Simulation summary

crystal	space group	case	theory	remark	result
CuAl	-	(110) thin film, approx. thickness 10 Å, Au instead of the outermost Al	PBE+D3	-	density of states within about 0.2 eV of the Fermi level 0.319 states/eV per atom
hexagonal VMoN2	P-6m2	(11-20) facet, film thickness 8.5 Å	PBE	-	density of states within about 0.2 eV of the Fermi level 0.471 states/eV per atom
monoclinic ordered Sc0.25Al0.75N	Cm	(0 1 0) facet, film thickness 6.4 Å	PBEsol	-	surface energy 1.88 J/m2
rock-salt ScN	Fm-3m	(001) surface, 9.0 Å film	PBE	-	ionization energy 3.52 eV
cubic MgCdGa4O8	F-43m	neutral V_Ga, supercell size: 28 atoms, reference: pure elements	PBE+D3(BJ)	doubtful: it includes the strain energy of another functional's geometry	defect formation energy 9.13 eV
MgCd3Zn2Te6	P3m1	-	PBEsol	-	lattice constant a 4.470 Å; lattice constant c 22.17 Å
trigonal ordered In0.5Ga0.5As	P3m1	(11-20) facet, film thickness 4.2 Å	LDA	-	electron affinity 3.81 eV
tetragonal ordered PbS0.5Se0.5	P4/mmm	(1 1 0) facet, film thickness 9.0 Å	WC	doubtful: it includes the strain energy of another functional's geometry	surface energy 0.31 J/m2